Computed values

At the r²SCAN ΔSCF on r²SCAN+rVV10 geometries level, a surface Hf atom (bonded to 6 O, and to O of the adsorbate; 1.8 Å below the adsorbate-free surface's top heavy atom) beside intact adsorbed tBuCOOH on hydroxyl-covered monoclinic HfO₂(-111) with OH densities of 2.3 nm⁻² (terminal) and 2.3 nm⁻² (bridging) (θ = 0.76 nm⁻²) (remark: its lab check passed, but had no case like this; at best metastable, as a reacted form is lower; less sure for a transition metal in a compound) shows a Hf 4f7/2 binding energy shift relative to the substrate peak of 0.21 eV, a Hf 4f7/2 initial-state shift vs. the substrate line of 0.16 eV and a final-state contribution to the Hf 4f7/2 core-level shift relative to the substrate peak of 0.05 eV.